Relaxed structures from a DFT study of an O vacancy near the interface of La-doped HfO2/SiO2 on Si(001)

They can include metastable forms and reference structures, such as a clean host or a free molecule. Learned potentials proposed many of the starting structures, and made any amorphous part.

A reaction's end (H6Hf29La4O127Si122), relaxed in r2SCAN:
288
Lattice="10.8885 0 0 0 10.8885 0 -0.2157 0.2866 38.3443" pbc="T T T"
Si 7.349 1.493 0.14
Si 6.426 6.595 0.319
Si 3.56 9.472 0.281
Si 9.253 3.964 0.457
Si 4.294 4.344 0.508
Si 1.646 7.006 0.451
Si 9.949 10.031 0.492
Si 0.688 0.954 0.6
Si 5.528 2.618 1.488
Si 5.321 8.319 1.514
Si -0.01 8.201 1.645
Si 8.014 5.502 1.696
Si 2.502 0.031 1.765
Si 8.25 0.084 1.789
Si 10.757 2.775 1.812
Si 2.776 5.519 1.852
Si 4.037 1.408 2.93
Si 6.725 4.049 3.029
Si 9.444 6.87 2.982
Si 6.731 9.589 2.952
Si 1.316 4.137 3.074
Si 4.085 6.976 3.1
Si 9.443 1.477 3.239
Si 1.257 9.526 3.159
Si 5.364 0.049 4.342
Si 2.699 2.758 4.377
Si 5.401 5.493 4.382
Si 10.805 5.513 4.381
Si 8.085 8.225 4.353
Si 10.815 0.046 4.491
Si 8.049 2.809 4.518
Si 2.666 8.223 4.489
Si 4.015 4.149 5.747
Si 1.337 1.409 5.789
Si 6.684 1.396 5.789
Si 9.465 4.173 5.795
Si 1.277 6.843 5.786
Si 6.771 6.842 5.754
Si 4.038 9.605 5.783
Si 9.424 9.565 5.776
Si 5.346 2.786 7.137
Si 10.829 2.783 7.121
Si 2.645 5.478 7.126
Si 5.391 8.208 7.112
Si 10.808 8.223 7.133
Si 8.075 10.926 7.127
Si 2.682 0.054 7.163
Si 8.117 5.517 7.163
Si 4.007 1.432 8.524
Si 9.447 1.408 8.471
Si 1.292 4.13 8.498
Si 6.734 4.133 8.495
Si 4.017 6.847 8.475
Si 9.47 6.879 8.519
Si 1.297 9.572 8.504
Si 6.734 9.571 8.495
Si -0.055 0.082 9.842
Si 5.397 10.959 9.849
Si 8.067 2.738 9.853
Si 2.622 2.768 9.873
Si -0.051 5.506 9.851
Si 5.371 5.495 9.855
Si 2.659 8.187 9.859
Si 8.094 8.229 9.863
Si 9.464 4.109 11.143
Si 4.002 4.113 11.204
Si 6.741 6.855 11.218
Si 4.037 9.589 11.167
Si 9.453 9.627 11.179
Si 1.276 1.428 11.269
Si 6.703 1.411 11.292
Si 1.316 6.819 11.257
Si 8.098 5.411 12.502
Si 5.391 8.263 12.549
Si 10.812 8.261 12.499
Si 5.265 2.76 12.649
Si 10.768 2.824 12.604
Si 2.672 5.4 12.629
Si 2.709 10.934 12.551
Si 8.135 10.959 12.614
Si 9.482 6.807 13.765
Si 6.697 4.129 13.921
Si 4.05 6.857 13.866
Si 1.298 9.616 13.855
Si 9.425 1.492 14.016
Si 6.771 9.593 13.959
Si 3.909 1.386 14.107
Si 1.295 4.037 14.073
Si 0.314 0.44 15.101
Si 0.225 5.826 15.142
Si 7.932 7.892 15.11
Si 2.477 8.031 15.116
Si 5.627 5.767 15.215
Si 5.626 0.272 15.307
Si 1.989 2.145 15.425
Si 7.77 2.605 15.351
O 1.345 6.941 15.572
O 6.79 6.855 15.674
O 6.698 1.428 15.783
H 5.023 5.202 16.449
O 8.856 8.354 16.381
H -0.086 10.818 16.429
O 3.176 8.566 16.488
O 10.464 5.418 16.578
O 8.213 3.406 16.712
O 5.072 10.431 16.662
O 2.047 2.322 17.093
Si 3.817 9.729 17.395
O 2.684 10.805 17.725
Si 8.896 8.298 17.98
Si 8.154 3.944 18.238
Si 10.523 5.617 18.161
Si 1.93 1.221 18.315
O 7.277 5.297 18.425
O 9.426 9.726 18.466
O 0.381 0.785 18.598
O 9.874 7.087 18.574
O 7.427 7.962 18.555
O 9.647 4.38 18.734
O 1.121 5.622 18.788
O 4.339 9.069 18.773
O 7.506 2.778 19.126
O 5.236 6.639 19.212
Si 6.857 6.613 19.279
Si 10.325 10.66 19.44
O 2.562 1.674 19.728
Si 4.309 7.818 19.814
O 5.766 0.918 19.954
O 3.163 4.581 20.124
Si 2.052 5.747 20.11
O 2.839 7.175 20.09
O 0.35 9.539 20.234
Si 6.567 2.257 20.329
O 9.413 0.585 20.459
O 5.528 3.487 20.691
O 7.385 6.67 20.81
O 2.904 9.884 20.852
O 5.154 8.477 21.063
Hf 4.779 10.585 21.163
O 0.502 3.046 21.272
Si 4.182 4.176 21.318
O 1.035 5.619 21.395
La 9.96 7.42 21.455
Si 1.443 9.731 21.467
Hf 2.033 1.879 21.655
O 7.474 2.13 21.673
O 9.454 5.014 21.655
O 8.516 9.2 21.698
Si 0.013 4.389 21.99
Hf 8.409 0.309 22.139
O 4.784 5.404 22.13
O 1.055 0.219 22.253
O 3.893 0.889 22.401
O 3.344 3.298 22.374
Hf 6.81 8.346 22.424
O 1.145 8.469 22.38
La 7.231 4.667 22.48
O 6.374 10.458 22.46
H 6.282 6.671 22.871
H 8.136 6.987 23.057
O 9.622 0.524 23.627
O 0.044 4.141 23.574
O 2.739 6.768 23.658
O 10.266 7.409 23.763
O 5.114 8.396 23.823
Hf 4.636 6.48 23.877
O 1.899 1.955 23.955
O 5.684 2.809 24.008
Hf 3.948 1.864 24.202
Hf 1.259 7.81 24.392
O 7.514 8.934 24.376
Hf 0.473 0.76 24.619
O 6.423 5.311 24.554
O 1.389 9.863 24.939
Hf 8.753 7.469 25.033
O 4.168 10.925 25.068
Hf 5.836 9.791 25.248
O 0.86 6.02 25.431
Hf -0.126 4.276 25.526
O 9.067 5.501 25.593
O 10.373 2.158 25.753
Hf 5.989 3.778 25.789
O 4.287 5.849 25.815
O 4.211 2.729 26.187
O 2.333 7.903 26.27
O 9.857 8.506 26.267
O 7.681 3.019 26.409
O 4.864 8.714 26.586
Hf 2.784 9.871 26.555
O 6.71 10.945 26.636
O 1.856 0.861 26.716
Hf 2.398 5.907 26.75
O 1.572 3.969 26.795
O 7.493 7.388 26.885
Hf 9.149 1.993 27.439
O 6.344 5.057 27.415
Hf 5.447 6.887 27.352
O 9.904 4.092 27.53
Hf 8.335 5.452 27.561
O 9.679 10.917 27.733
Hf 3.183 1.992 27.801
O 4.065 10.907 27.936
Hf 9.001 8.793 28.037
O 3.844 5.955 28.266
O 1.138 6.128 28.369
O 1.725 9.553 28.394
Hf 6.148 0.366 28.512
O 9.306 6.801 28.704
O -0.142 2.148 28.8
Hf 0.693 4.067 28.799
O 7.613 1.796 28.945
O 5.037 2.134 29.045
O 7.422 9.631 29.034
O 2.529 3.387 29.149
Hf 0.361 11.069 29.133
O 5.791 7.253 29.297
O 8.069 4.648 29.442
O 10.36 9.173 29.496
O 2.273 0.922 29.566
Hf 1.158 7.725 29.677
O 3.217 8.013 29.788
Hf 3.251 10.037 29.96
Hf 6.713 3.308 30.133
O 5.257 10.221 30.133
Hf 4.146 6.182 30.223
O 5.117 4.445 30.521
O -0.034 4.652 30.645
Hf 6.474 8.648 30.641
O 2.193 5.792 30.828
Hf 9.108 5.907 30.818
O 8.124 7.637 30.873
O -0.143 7.157 31.032
La 3.599 2.348 31.135
O -0.072 0.532 31.153
O 1.521 9.246 31.178
O 6.122 2.015 31.645
O 1.195 2.91 31.734
O 5.117 7.446 31.74
O 7.862 4.28 31.845
Si 1.36 4.688 31.795
O 3.365 10.892 31.854
La 9.789 8.986 31.977
Si 0.066 1.795 32.163
O 9.455 2.348 32.274
O 2.959 4.309 32.538
O 7.255 9.599 32.456
O 9.268 6.548 32.926
Hf 2.303 9.696 33.049
Si 8.497 3.391 33.05
O 0.678 5.244 33.144
Si 6.044 1.971 33.27
Si 4.637 7.44 33.307
O 3.104 7.927 33.351
O 4.838 3.043 33.614
O 0.536 1.337 33.672
O 4.81 5.869 33.741
O 5.778 0.466 33.803
Si 3.991 4.456 33.775
O 7.402 2.553 33.899
Si 10.159 5.611 33.865
O 0.316 9.731 33.861
Si 6.483 9.867 33.868
O 9.346 4.225 34.122
O 5.506 8.571 34.092
O 3.077 10.658 34.613
Si 0.06 11.09 34.76
O 9.437 0.535 35.244
O 3.268 4.452 35.192
O 7.408 9.885 35.212
O 10.516 6.191 35.325
Si 2.634 0.403 36.003
O 2.769 2.02 36.017
O 1.011 11.008 36.067
Si 8.26 10.819 36.224
Si 2.508 3.579 36.305
O 0.958 4.058 36.309
Si 0.103 5.403 36.651
O 7.266 0.977 37.016
O 3.479 10.635 37.236
H 6.849 7.401 37.427
O 9.06 9.96 37.353
O 9.7 4.978 37.509
O 0.975 6.467 37.478
H 0.831 1.8 37.632
O 3.152 3.936 37.723
O 8.027 3.113 38.199
O 5.096 5.745 38.195
O 2.419 8.468 38.225

A reaction's end (H4Hf29La4O127Si122), relaxed in r2SCAN:
286
Lattice="10.8885 0 0 0 10.8885 0 -0.2157 0.2866 38.3443" pbc="T T T"
Si 7.356 1.479 0.118
Si 6.413 6.582 0.311
Si 3.556 9.467 0.269
Si 9.26 3.952 0.443
Si 1.644 6.997 0.446
Si 4.288 4.325 0.517
Si 9.95 10.023 0.476
Si 0.687 0.949 0.587
Si 5.534 2.608 1.489
Si 5.314 8.312 1.508
Si 10.876 8.196 1.639
Si 8.015 5.495 1.68
Si 2.501 0.029 1.756
Si 8.249 0.074 1.776
Si 10.755 2.765 1.808
Si 2.771 5.513 1.852
Si 4.032 1.407 2.928
Si 6.724 9.588 2.947
Si 6.727 4.048 3.025
Si 9.435 6.869 2.976
Si 1.307 4.135 3.074
Si 4.077 6.975 3.1
Si 9.435 1.472 3.234
Si 1.253 9.527 3.153
Si 5.357 0.049 4.342
Si 2.692 2.759 4.379
Si 5.397 5.493 4.38
Si 10.795 5.514 4.381
Si 8.077 8.226 4.351
Si 10.809 0.046 4.489
Si 8.046 2.808 4.517
Si 2.658 8.226 4.489
Si 4.007 4.154 5.749
Si 1.326 1.413 5.791
Si 6.674 1.401 5.79
Si 9.456 4.176 5.799
Si 1.266 6.848 5.787
Si 6.76 6.847 5.757
Si 4.028 9.609 5.786
Si 9.414 9.569 5.778
Si 5.336 2.791 7.141
Si 10.819 2.789 7.128
Si 2.635 5.485 7.13
Si 5.381 8.215 7.118
Si 10.797 8.228 7.138
Si 8.065 10.933 7.132
Si 2.671 0.059 7.169
Si 8.106 5.523 7.168
Si 3.994 1.441 8.531
Si 9.433 1.419 8.48
Si 1.28 4.14 8.505
Si 6.721 4.142 8.502
Si 4.003 6.858 8.483
Si 9.457 6.889 8.527
Si 1.282 9.581 8.512
Si 6.721 9.582 8.503
Si 5.383 0.082 9.86
Si 10.817 0.092 9.853
Si 2.608 2.779 9.883
Si 8.052 2.751 9.866
Si 5.358 5.507 9.864
Si 10.824 5.518 9.861
Si 2.644 8.2 9.871
Si 8.08 8.241 9.874
Si 3.987 4.129 11.213
Si 9.447 4.127 11.159
Si 6.724 6.87 11.231
Si 4.02 9.605 11.183
Si 9.434 9.643 11.196
Si 1.256 1.442 11.279
Si 6.686 1.426 11.307
Si 1.298 6.835 11.271
Si 8.083 5.433 12.522
Si 10.793 8.278 12.519
Si 10.748 2.837 12.617
Si 2.658 5.416 12.64
Si 5.374 8.278 12.565
Si 2.688 10.953 12.567
Si 8.114 10.975 12.636
Si 5.248 2.781 12.664
Si 9.457 6.835 13.796
Si 6.679 4.151 13.939
Si 4.031 6.875 13.884
Si 1.278 9.638 13.875
Si 9.403 1.512 14.039
Si 6.745 9.61 13.984
Si 3.88 1.416 14.121
Si 1.276 4.056 14.08
Si 0.292 0.462 15.126
Si 2.455 8.048 15.133
Si 0.206 5.841 15.152
Si 5.608 5.788 15.235
Si 7.909 7.919 15.152
Si 5.589 0.298 15.318
Si 7.742 2.625 15.377
Si 1.958 2.176 15.452
O 1.325 6.956 15.592
O 6.769 6.874 15.711
O 6.67 1.444 15.796
O 8.815 8.394 16.434
H 5.001 5.215 16.464
O 3.153 8.585 16.508
H 10.778 10.842 16.455
O 10.449 5.41 16.583
O 5.013 10.481 16.679
O 8.158 3.414 16.754
O 1.997 2.371 17.123
Si 3.747 9.786 17.396
O 2.585 10.841 17.686
Si 8.899 8.311 18.031
Si 10.513 5.612 18.167
Si 1.875 1.257 18.336
Si 8.117 3.957 18.278
O 7.23 5.306 18.468
O 9.448 9.721 18.546
O 0.326 0.841 18.646
O 9.884 7.089 18.58
O 7.445 7.966 18.64
O 9.616 4.394 18.744
O 1.117 5.592 18.785
O 4.231 9.183 18.814
O 5.173 6.718 19.131
O 7.487 2.802 19.195
Si 6.786 6.625 19.296
Si 10.307 10.702 19.517
O 2.551 1.658 19.748
Si 4.254 7.881 19.785
O 5.752 0.951 20.036
O 3.219 4.69 20.148
Si 2.041 5.793 20.1
O 2.781 7.245 20.067
O 0.366 9.632 20.336
Si 6.548 2.295 20.405
O 9.373 0.616 20.527
O 5.547 3.567 20.77
O 7.222 6.646 20.866
O 5.127 8.498 21.021
O 2.881 9.864 21.117
O 0.551 3.117 21.241
Hf 4.762 10.605 21.24
Si 4.221 4.312 21.367
O 1.04 5.683 21.396
La 9.91 7.425 21.468
O 9.457 5.013 21.617
O 8.404 9.231 21.636
Si 1.377 9.797 21.638
Hf 2.082 1.974 21.68
O 7.447 2.14 21.75
Si 0.029 4.437 21.979
Hf 8.348 0.308 22.197
O 4.849 5.581 22.159
Hf 6.8 8.295 22.347
O 1.055 0.347 22.355
O 3.938 1.065 22.372
O 3.323 3.481 22.412
La 7.292 4.682 22.555
O 0.917 8.601 22.584
O 6.286 10.469 22.613
O 9.602 0.511 23.637
O 0.073 4.173 23.558
O 10.107 7.141 23.703
O 5.17 8.223 23.718
Hf 4.384 6.469 23.929
O 2.527 6.885 23.895
O 1.956 2.036 23.996
O 5.64 3.069 23.954
Hf 3.97 1.953 24.222
O 7.517 8.956 24.312
Hf 0.481 0.805 24.575
O 6.462 5.607 24.565
Hf 0.889 7.881 24.607
Hf 8.474 7.239 24.835
O 1.311 9.914 25.017
O 4.172 10.96 24.982
Hf 5.845 9.796 25.11
Hf 10.732 4.263 25.515
O 8.958 5.34 25.559
O 0.697 6.052 25.59
O 10.361 2.17 25.71
Hf 5.993 3.901 25.778
O 4.243 5.7 25.806
O 9.871 8.355 26.01
O 4.304 2.732 26.198
O 7.601 2.943 26.361
O 2.216 7.926 26.377
O 4.805 8.661 26.405
Hf 2.807 9.872 26.526
O 6.695 10.84 26.578
O 1.909 0.884 26.737
Hf 2.356 5.915 26.747
O 1.563 3.971 26.774
O 7.501 7.424 26.841
Hf 5.456 6.91 27.295
Hf 9.13 1.996 27.389
O 6.386 5.105 27.409
O 9.89 4.079 27.535
Hf 8.388 5.504 27.574
O 9.716 10.911 27.589
Hf 3.252 1.977 27.803
Hf 9.048 8.81 27.804
O 4.113 10.866 27.907
O 3.856 5.981 28.218
O 1.172 6.077 28.422
O 1.766 9.585 28.37
Hf 6.191 0.328 28.47
O 9.385 6.877 28.601
O -0.148 2.13 28.758
Hf 0.719 4.03 28.79
O 7.645 1.781 28.911
O 5.078 2.099 29.04
O 7.485 9.601 28.962
O 2.564 3.365 29.118
Hf 0.393 11.076 29.051
O 5.795 7.289 29.219
O 8.079 4.695 29.44
O 10.372 9.19 29.362
O 2.313 0.913 29.556
Hf 1.127 7.77 29.586
O 3.19 7.995 29.769
Hf 3.282 10.022 29.934
Hf 6.741 3.303 30.117
O 5.301 10.204 30.093
Hf 4.15 6.175 30.175
O 5.146 4.438 30.483
O -0.005 4.635 30.64
Hf 6.531 8.633 30.569
Hf 9.152 5.885 30.842
O 8.159 7.597 30.841
O 2.29 5.666 30.858
O -0.107 7.165 30.982
O -0.074 0.508 31.08
La 3.631 2.329 31.128
O 1.512 9.253 31.137
O 6.152 2.01 31.626
O 1.209 2.861 31.676
O 5.156 7.43 31.673
O 7.892 4.247 31.834
Si 1.396 4.624 31.803
O 3.4 10.857 31.829
La 9.82 9.017 31.882
Si 0.081 1.752 32.11
O 9.478 2.315 32.24
O 7.301 9.583 32.413
O 2.944 4.184 32.621
O 9.303 6.501 32.899
Si 8.529 3.352 33.034
Hf 2.318 9.669 33.012
O 0.703 5.205 33.137
Si 4.67 7.414 33.239
Si 6.082 1.941 33.252
O 3.138 7.909 33.288
O 0.553 1.285 33.616
O 4.897 3.018 33.624
O 4.821 5.84 33.673
O 5.802 0.43 33.759
Si 4.029 4.416 33.79
O 0.321 9.692 33.823
Si 6.518 9.836 33.822
O 7.448 2.5 33.883
Si 10.186 5.574 33.854
O 5.545 8.535 34.034
O 9.376 4.185 34.109
O 3.082 10.629 34.587
Si 0.069 11.054 34.718
O 9.45 0.508 35.21
O 3.38 4.441 35.247
O 7.42 9.865 35.184
O 10.526 6.169 35.311
Si 2.639 0.384 35.973
O 2.782 2.002 35.989
O 1.016 10.993 36.031
Si 8.272 10.803 36.195
Si 2.547 3.562 36.304
O 1.003 4.062 36.269
Si 0.126 5.386 36.635
O 7.282 0.966 36.992
O 3.474 10.62 37.218
O 9.068 9.951 37.335
H 6.826 7.389 37.414
O 9.731 4.939 37.494
O 0.98 6.458 37.471
H 0.826 1.789 37.614
O 3.139 3.886 37.755
O 8.028 3.104 38.188
O 5.08 5.731 38.194
O 2.413 8.462 38.223
